compound  theory  remark  result
a-Sb57Se38Ga5  r2SCAN+rVV10  a learned potential made the glass  harmonic phonon specific heat at 500 K 0.240 J/g·K; harmonic phonon specific heat at 600 K 0.240 J/g·K
a-Al0.7Si0.3O1.1N0.37  r2SCAN+rVV10  a learned potential made the glass  harmonic phonon specific heat at 100 K 0.211 J/g·K; harmonic phonon specific heat at 150 K 0.378 J/g·K; harmonic phonon specific heat at 200 K 0.529 J/g·K; harmonic phonon specific heat at 250 K 0.655 J/g·K; harmonic phonon specific heat at 300 K 0.757 J/g·K; harmonic phonon specific heat at 400 K 0.904 J/g·K
amorphous Fe76B12Hf12 alloy  r²SCAN  a learned potential made the glass  harmonic phonon specific heat at 500 K 0.366 J/g·K; harmonic phonon specific heat at 600 K 0.371 J/g·K
amorphous Hf64Sc36 oxide  r2SCAN+rVV10  a learned potential made the glass  harmonic phonon specific heat at 100 K 0.134 J/g·K; harmonic phonon specific heat at 150 K 0.205 J/g·K; harmonic phonon specific heat at 200 K 0.262 J/g·K; harmonic phonon specific heat at 250 K 0.303 J/g·K; harmonic phonon specific heat at 300 K 0.334 J/g·K; harmonic phonon specific heat at 400 K 0.372 J/g·K
amorphous Sb11Ge10Se79  r2SCAN+rVV10  a learned potential made the glass  harmonic phonon specific heat at 500 K 0.295 J/g·K; harmonic phonon specific heat at 600 K 0.297 J/g·K
a-Ga2O3-In2O3 (36 mol% In2O3, balance Ga2O3)  r2SCAN+rVV10  a learned potential made the glass  harmonic phonon specific heat at 500 K 0.507 J/g·K; harmonic phonon specific heat at 600 K 0.524 J/g·K
amorphous Ge2As3Se5  r2SCAN+rVV10  a learned potential made the glass  harmonic phonon specific heat at 100 K 0.219 J/g·K; harmonic phonon specific heat at 150 K 0.266 J/g·K; harmonic phonon specific heat at 200 K 0.289 J/g·K; harmonic phonon specific heat at 250 K 0.301 J/g·K; harmonic phonon specific heat at 300 K 0.308 J/g·K; harmonic phonon specific heat at 400 K 0.316 J/g·K
a-H9Si91 (2.364 g/cc)  r2SCAN+rVV10  a learned potential made the glass  harmonic phonon specific heat at 500 K 0.863 J/g·K; harmonic phonon specific heat at 600 K 0.889 J/g·K
a-Si0.62Al0.38O1.55N0.17  r2SCAN+rVV10  a learned potential made the glass  harmonic phonon specific heat at 500 K 0.985 J/g·K; harmonic phonon specific heat at 600 K 1.05 J/g·K
a-Se44As31Ge25  r2SCAN+rVV10  a learned potential made the glass  harmonic phonon specific heat at 100 K 0.219 J/g·K; harmonic phonon specific heat at 150 K 0.266 J/g·K; harmonic phonon specific heat at 200 K 0.289 J/g·K; harmonic phonon specific heat at 250 K 0.302 J/g·K; harmonic phonon specific heat at 300 K 0.309 J/g·K; harmonic phonon specific heat at 400 K 0.317 J/g·K
amorphous Fe69Si16Ta10P5 alloy  r²SCAN  a learned potential made the glass  harmonic phonon specific heat at 500 K 0.390 J/g·K; harmonic phonon specific heat at 600 K 0.395 J/g·K
amorphous Fe81B14Co5 alloy  r²SCAN  a learned potential made the glass  harmonic phonon specific heat at 100 K 0.234 J/g·K; harmonic phonon specific heat at 150 K 0.330 J/g·K; harmonic phonon specific heat at 200 K 0.385 J/g·K; harmonic phonon specific heat at 250 K 0.419 J/g·K; harmonic phonon specific heat at 300 K 0.441 J/g·K; harmonic phonon specific heat at 400 K 0.465 J/g·K
amorphous Si76Al24 oxide  r2SCAN+rVV10  a learned potential made the glass; the cells have voids  harmonic phonon specific heat at 100 K 0.266 J/g·K; harmonic phonon specific heat at 150 K 0.419 J/g·K; harmonic phonon specific heat at 200 K 0.549 J/g·K; harmonic phonon specific heat at 250 K 0.657 J/g·K; harmonic phonon specific heat at 300 K 0.748 J/g·K; harmonic phonon specific heat at 400 K 0.886 J/g·K
a-Ta2O5-La2O3 (molar ratio 76:24)  r2SCAN+rVV10  a learned potential made the glass  harmonic phonon specific heat at 500 K 0.349 J/g·K; harmonic phonon specific heat at 600 K 0.361 J/g·K
amorphous Co62P24B14 alloy  r²SCAN  a learned potential made the glass  harmonic phonon specific heat at 500 K 0.514 J/g·K; harmonic phonon specific heat at 600 K 0.524 J/g·K
a-SiO2-Al2O3-CaO (molar ratio 69.5:19.8:10.8)  r2SCAN+rVV10  a learned potential made the glass  harmonic phonon specific heat at 100 K 0.265 J/g·K; harmonic phonon specific heat at 150 K 0.421 J/g·K; harmonic phonon specific heat at 200 K 0.552 J/g·K; harmonic phonon specific heat at 250 K 0.660 J/g·K; harmonic phonon specific heat at 300 K 0.750 J/g·K; harmonic phonon specific heat at 400 K 0.882 J/g·K
a-Se58S29As13  r2SCAN+rVV10  a learned potential made the glass  harmonic phonon specific heat at 500 K 0.374 J/g·K; harmonic phonon specific heat at 600 K 0.377 J/g·K
amorphous As40S50Se10  r2SCAN+rVV10  a learned potential made the glass  harmonic phonon specific heat at 100 K 0.270 J/g·K; harmonic phonon specific heat at 150 K 0.341 J/g·K; harmonic phonon specific heat at 200 K 0.383 J/g·K; harmonic phonon specific heat at 250 K 0.407 J/g·K; harmonic phonon specific heat at 300 K 0.423 J/g·K; harmonic phonon specific heat at 400 K 0.439 J/g·K
a-TiO2-Ta2O5 (molar ratio 88.3:11.7)  r2SCAN+rVV10  a learned potential made the glass  harmonic phonon specific heat at 500 K 0.622 J/g·K; harmonic phonon specific heat at 600 K 0.646 J/g·K
amorphous Nb62Ti23Zr15 oxide  r2SCAN+rVV10  a learned potential made the glass  harmonic phonon specific heat at 500 K 0.610 J/g·K; harmonic phonon specific heat at 600 K 0.633 J/g·K
a-Ta2O5-HfO2-Nb2O5 (molar ratio 61.3:31.9:6.7)  r2SCAN+rVV10  a learned potential made the glass  harmonic phonon specific heat at 500 K 0.353 J/g·K; harmonic phonon specific heat at 600 K 0.366 J/g·K
amorphous Co48Fe30P22 alloy  r²SCAN  a learned potential made the glass  harmonic phonon specific heat at 500 K 0.462 J/g·K; harmonic phonon specific heat at 600 K 0.468 J/g·K
a-ZrO2-SiO2-HfO2 (molar ratio 54:35:11)  r2SCAN+rVV10  a learned potential made the glass  harmonic phonon specific heat at 500 K 0.577 J/g·K; harmonic phonon specific heat at 600 K 0.603 J/g·K
amorphous Ge50Sn15Sb5Te30  r2SCAN+rVV10  a learned potential made the glass  harmonic phonon specific heat at 100 K 0.189 J/g·K; harmonic phonon specific heat at 150 K 0.219 J/g·K; harmonic phonon specific heat at 200 K 0.232 J/g·K; harmonic phonon specific heat at 250 K 0.239 J/g·K; harmonic phonon specific heat at 300 K 0.243 J/g·K; harmonic phonon specific heat at 400 K 0.248 J/g·K